DFT results

r²SCAN + spin-orbit coupling predicts that WCl6 [P-3m1] has a magnitude of the valence-band spin splitting of 0.00 meV, an α (VB spin splitting) of 0.00 eV Å, an energy separation of the spin-split conduction bands of 0.00 meV and a k-linear conduction-band spin-splitting coefficient of 0.00 eV Å.